Simulation summary

formula	space group	case	measured	functional	result
TiCl2	Cmcm	-	-	r2SCAN+U+rVV10	bulk modulus 25 GPa
Mg₄Al₂Te₇	P2₁, no. 4	-	-	DFT (r2SCAN)	formation energy -0.85 eV per atom
MgAu₂HfS₄	C2/c, no. 15	-	-	HSEsol	formation energy -1.04 eV per atom
Zr₂Ir	I4/mcm, no. 140	-	-	DFT (r2SCAN)	density 10.19 g/cm³; energy above competing phases 33 meV/atom; cohesive energy 6.90 eV/atom; states at Fermi level 0.97 per eV per atom
ScMo(BO3)2	R-3	temperature: 300	-	DFT (r2SCAN)	share of the heat-carrying phonons' scattering that is by four-phonon collisions at 300 K by the Boltzmann equation in r2SCAN 3.4 %; free path beyond which half of the heat is carried at 300 K by the Boltzmann equation in r2SCAN 53.8 nm
(0001) Rb₃Au₃Zn₄ surface	P3̄m1, no. 164	-	-	DFT (r2SCAN)	surface energy 0.29 J/m²
Ba3SnS4	R3m	-	-	r2SCAN+rVV10	volume 31.4 Å³ per atom
LaBO₃	Pmma, no. 51	-	-	DFT (r2SCAN)	net magnetic moment 0.00 μB per atom
AlSiCN	Pmn2₁, no. 31	-	-	hybrid DFT (HSE06)	calculated least direct gap 4.09 eV
(100) CsGaSCl₂ surface	Immm, no. 71	-	-	DFT (r2SCAN)	surface energy 0.10 J/m²
Na4Pd2O	I4/mmm	(112) surface	-	DFT (r2SCAN)	surface energy 0.47 J/m²
1T-TiSe2	P-3m1	-	-	r2SCAN+D4	formation energy -1.31 eV per atom
Na₇Sr₈Mg₉	R3̄m, no. 166	-	-	r2SCAN, quasi-harmonic to first order	mean linear thermal expansion at 300 K by r2SCAN 27.2 10⁻⁶/K; mean Grüneisen parameter at 300 K by r2SCAN 1.21; thermal pressure coefficient at 300 K by r2SCAN 1.38 MPa/K
In₂WN₄	Fd3̄m, no. 227	-	-	DFT (r2SCAN)	shear modulus 93 GPa; Young's modulus 242 GPa
Ag₂SiO₃	P2₁2₁2₁, no. 19	-	density 6070 kg/m³ (orthorhombic)	DFT (r2SCAN)	density 6.01 g/cm³; energy above competing phases 13 meV/atom; cohesive energy 4.73 eV/atom
TiFe2BeSi2	C2/m	-	-	DFT (r2SCAN)	volume 11.7 Å³ per atom